Simulation summary

formula; symmetry; case; theory; remark; ΔEf [eV]
tetragonal Hf5Pt3; I4/mcm; neutral Pt antisite on the Hf site (4-fold site), 32-atom supercell, Hf-rich conditions; r2SCAN; -; 1.86
orthorhombic Pb4F7I; Cmcm; neutral Pb-site vacancy (11-fold site), 24-atom cell, μi = μi(pure element); mBEEF; doubtful: it includes the strain energy of another functional's geometry; 5.75
tetragonal Ti2Ir2NiCuAl2; P-4m2; neutral Ir antisite on the Ti site, 32-atom cell, μi = μi(pure element); PBEsol; -; 1.72
orthorhombic GaF3 (gallium fluoride); Cmcm; neutral F-site vacancy (site 2 of 4), 24-atom supercell, Ga-rich conditions; LDA; doubtful: it includes the strain energy of another functional's geometry; 1.92
In6Ga2As7Sb; Cm; neutral As-on-Ga antisite (site 2 of 2), 48-atom cell, from the pure elements; r2SCAN; -; 1.81
MnAu2Al; P63/mmc; neutral O interstitial, 32-atom cell, from the pure elements; r2SCAN; doubtful; -2.74
KGeCl3; P-1; neutral Cl vacancy (2-fold site), 30-atom cell, from the pure elements; PBEsol; -; 2.95
hafnium indium carbide MAX phase; -; neutral C interstitial, 32-atom cell, μi = μi(pure element); r2SCAN; -; 2.65
tetragonal BaCaLa; P4/nmm; neutral Ca antisite on the La site, 24-atom cell, μi = μi(pure element); r2SCAN; -; 0.20
Mg4Sn3Ge3O16; P3m1; neutral H interstitial, 26-atom cell, from the pure elements; LDA; doubtful: it includes the strain energy of another functional's geometry; 0.36
monoclinic ordered NbAs0.25P0.75; Pc; neutral As-site vacancy, 32-atom cell, μi = μi(pure element); MACE-MPA-0 (machine-learned potential); -; 2.71
orthorhombic cadmium stannate; -; neutral Cd interstitial, 28-atom cell, μi = μi(pure element); r2SCAN+D3(BJ)-ATM; -; 4.51
monoclinic Ga2Al6As5Sb3; Cm; neutral As-site vacancy (site 3 of 5), 32-atom cell, μi = μi(pure element); HSE06; doubtful: it includes the strain energy of another functional's geometry; 4.09
Ga6NP3As2; Pm; neutral Ga-on-As antisite (site 1 of 2), 24-atom cell, from the pure elements; HSE06; doubtful: it includes the strain energy of another functional's geometry; 2.35
rhombohedral Cd2Zn5S6Te; R3m; neutral S-site vacancy (site 5 of 6), 42-atom cell, μi = μi(pure element); MACE-MPA-0 (machine-learned potential); -; 3.29
trigonal Ba3Hf2MnO9; P-3m1; neutral Ba-site vacancy (site 2 of 2), 30-atom cell, μi = μi(pure element); BEEF-vdW; doubtful: it includes the strain energy of another functional's geometry; 8.35
SnGeSi4; P3m1; neutral Si-on-Sn antisite (next to 3 Ge and 1 Si), 36-atom cell, from the pure elements; r2SCAN; -; -0.56
tetragonal Ca8AuBi5; I-4; neutral Bi-site vacancy (site 1 of 2), 28-atom cell, μi = μi(pure element); r2SCAN; -; 2.85
triclinic In4AlN2As3; P1; neutral O at an interstitial site, 30-atom cell, μi = μi(pure element); PBEsol; -; -1.72
tetragonal Al5N4P; I-4m2; neutral N interstitial, 50-atom cell, μi = μi(pure element); MACE-MPA-0 (machine-learned potential); -; -0.15
monoclinic La2WO6; P21/c; neutral La-site vacancy, 36-atom cell, μi = μi(pure element); r2SCAN; -; 13.14
Ga2Al3As4Sb; Imm2; neutral F interstitial, 30-atom cell, from the pure elements; HSE06; doubtful: it includes the strain energy of another functional's geometry; -2.64
trigonal ZrVI6; P-31m; neutral Ar at an interstitial site, 24-atom cell, μi = μi(pure element); HSE06+D3(BJ); "not the ground state; doubtful: it includes the strain energy of another functional's geometry"; 1.26
Pb6Sn2Se7Te; Pm; neutral Sn interstitial, 32-atom cell, from the pure elements; HSE06; doubtful: it includes the strain energy of another functional's geometry; 2.11